Simulation summary

HSE12s gives Mg₂Sn₂GeO₈ (C2) (remark: doubtful: it includes the strain energy of another functional's geometry) an energy of mixing from Mg2Ge3O8 and Mg2Sn3O8 in the C2/m structure of 19.71 meV/atom.